Q: What does r²SCAN+rVV10 shifted to the HSE06 gap give for Sr2PoBr2 (#164)?
A: The refractive index at 589 nm (E ⊥ c) is 2.26 and the c-axis refractive index at 589 nm is 2.18.

Q: What does r²SCAN+U shifted to the HSE06 gap give for V2O2(AsO4) (P212121)?
A: The RI at 589 nm (along a) is 2.51, the refractive index at 589 nm for light polarized along b is 2.23 and the c-axis refractive index at 589 nm is 2.28.

Q: What does r²SCAN+rVV10 shifted to the HSE06 gap give for C31H16BF13N2 (#1)?
A: The refractive index n at 31° from [010] (λ = 589 nm) is 1.69, the refractive index at 589 nm at 51° to the c axis is 2.14 and the refractive index for 589 nm light polarised at an angle of 35° to the a-axis is 5.12.

Q: What does r²SCAN+rVV10 shifted to the HSE06 gap give for C11H16N2O2SiW (P-1)?
A: The refractive index at 589 nm at 42° to the c axis is 1.86, the refractive index n at 10° from [010] (λ = 589 nm) is 1.91 and the refractive index for 589 nm light polarised at an angle of 41° to the a-axis is 2.27.

Q: What does r²SCAN shifted to the HSE06 gap+SOC give for PbGa2Br8 (#12)?
A: The refractive index at 589 nm for light polarized along b is 1.93, the refractive index at 589 nm at 24° to the c axis is 2.02 and the refractive index for 589 nm light polarised at an angle of 17° to the a-axis is 2.06.

Task: estimate the r²SCAN+rVV10 shifted to the HSE06 gap result for C2H6N6 (P21/c).
Answer: 589 nm index of refraction with vibration direction approximately normal to (100) 1.58, refractive index at 589 nm for light polarized along b 1.79 and refractive index at 589 nm at 5° to the c axis 1.81

Task: estimate the r²SCAN+rVV10 shifted to the HSE06 gap result for CsKGeSe3 (#12).
Answer: refractive index at 589 nm for light polarized along b 2.13, refractive index for 589 nm light polarised at an angle of 11° to the a-axis 2.23 and refractive index at 589 nm at 48° to the c axis 2.27

Task: estimate the r²SCAN shifted to the HSE06 gap+SOC result for SrLaNpO6 (P-31c).
Answer: refractive index at 589 nm (E ⊥ c) 2.17 and c-axis refractive index at 589 nm 2.07

Q: What does r²SCAN+rVV10 shifted to the HSE06 gap give for C5H10ErNO8 (P21)?
A: The refractive index at 589 nm for light polarized along b is 1.62, the refractive index at 589 nm at 47° to the c axis is 1.63 and the refractive index for 589 nm light polarised at an angle of 37° to the a-axis is 1.67.

Task: estimate the r²SCAN+U shifted to the HSE06 gap result for K2NiRh2O6 (#12).
Answer: refractive index n at 47° from [010] (λ = 589 nm) 1.72, refractive index at 589 nm at 44° to the c axis 2.08 and refractive index for 589 nm light polarised at an angle of 34° to the a-axis 4.27

Q: What does r²SCAN+rVV10 shifted to the HSE06 gap give for C15H14N2OS (#2)?
A: The refractive index for 589 nm light polarised at an angle of 45° to the a-axis is 1.74, the refractive index at 589 nm at 43° to the c axis is 1.92 and the refractive index n at 46° from [010] (λ = 589 nm) is 1.98.

Task: estimate the r²SCAN+rVV10 shifted to the HSE06 gap result for Cs2US2Br4 (#12).
Answer: refractive index at 589 nm at 30° to the c axis 2.05, refractive index at 589 nm for light polarized along b 2.07 and refractive index for 589 nm light polarised at an angle of 32° to the a-axis 2.29